Computed values

## CeSn (P63/mmc)
r2SCAN meta-GGA results
density of states within about 0.2 eV of the Fermi energy: 4.423 states/eV per atom
average band velocity magnitude at E_F: 0.348 10⁵ m/s

## TiRuSi (P-62m)
r2SCAN meta-GGA results
density of states within about 0.2 eV of the Fermi energy: 0.570 states/eV per atom

## Gd3Pb7 (Cmmm)
DFT (PBEsol) results
density of states within about 0.2 eV of the Fermi energy: 0.631 states/eV per atom
spin polarization near the Fermi level: -30.27 %
VRH shear modulus G: 26.29 GPa
Young's modulus (Voigt–Reuss–Hill average): 68.09 GPa
largest atomic spin magnetic moment: 7.011 μB
Poisson's ratio from the Hill-averaged bulk and shear moduli: 0.295

## L12 FePt3 (Pm-3m)
WC results
remark: not the ground state
density of states within about 0.2 eV of the Fermi energy: 1.165 states/eV per atom
average band velocity magnitude at E_F: 3.045 10⁵ m/s
spin polarization near the Fermi level: -39.83 %
largest atomic spin magnetic moment: 3.181 μB
expt.: ordered moment 3.3 μB (Cu3Au type, for Fe, 0 K, saturation moment)

## Sr4Ag3Sn (Pmm2), +2% (001) biaxial strain
DFT (PBEsol) results
density of states within about 0.2 eV of the Fermi energy: 0.703 states/eV per atom
⟨σ_∥⟩ (tension positive): 0.999 GPa

## RbIn2TiCl6 (R3), +1.5% biaxial (0001) strain at constant perpendicular cell length
MS-B86bl results
density of states within about 0.2 eV of the Fermi energy: 0.508 states/eV per atom
spin polarization near the Fermi level: 100 %
largest atomic spin magnetic moment: 0.926 μB

## SrMg6Al2 (P4/mmm), -0.75% biaxial strain in the (001) plane
vdW-DF-cx results
remark: doubtful
density of states within about 0.2 eV of the Fermi energy: 0.392 states/eV per atom

## SrCu2O3 (Cmmm)
HSE06 hybrid DFT results
density of states within about 0.2 eV of the Fermi energy: 0.216 states/eV per atom

## Nb3WMo3 (Fmm2)
EV93 results
density of states within about 0.2 eV of the Fermi energy: 0.626 states/eV per atom

## W3Mo2N5 (Cm), +1% biaxial strain in the (001) plane
rSCAN results
density of states within about 0.2 eV of the Fermi energy: 0.524 states/eV per atom

## NbVN2 (Pmm2)
r2SCAN meta-GGA results
density of states within about 0.2 eV of the Fermi energy: 0.107 states/eV per atom

## BaVCoP2 (I-4m2)
LAK results
density of states within about 0.2 eV of the Fermi energy: 0.383 states/eV per atom
spin polarization near the Fermi level: -14.39 %
largest atomic spin magnetic moment: 1.450 μB